Calculated properties

Compound & Space group & System & Method & Remark & Result \\
\hline
SnGeO4 & I41/a & indium at the germanium position (InGe), In doping level: 25% & DFT-r2SCAN & doubtful & net spin magnetic moment per cell 0.000 μB; highest spin moment of any atom 0.000 μB \\
LiBa3Ru2O9 & P63/mmc & neutral O vacancy (6-fold site), 30-atom cell & DFT-PBE & not the ground state; doubtful & D(E) averaged from about 0.4 eV below to about 0.4 eV above EF 0.290 states/eV per atom; spin polarization P close to the Fermi level 29.38 %; net spin magnetic moment per cell 9.998 μB; highest spin moment of any atom 1.351 μB \\
Ge5Si2C5 & Pm & - & PBE+D3(BJ) & doubtful: it includes the strain energy of another functional's geometry & E_form 0.5 eV atom⁻¹ \\
GePb2 & I-4m2 & (100) face, 7.0 Å thin film & DFT-r2SCAN & - & D(E) averaged from about 0.2 eV below to about 0.2 eV above EF 0.241 states/eV per atom \\